With rVV10, we obtain for a sheet of InSb3S6 in P21/m (1 layer) a directional harmonic mean hole mass ⟨1/mh*⟩⁻¹ of 0.613 m₀.

With HSE, we obtain for the La₂OSe₂ (100) surface in Cmc2₁ (4.2 Å film) a calculated electronic band gap of 3.61 eV.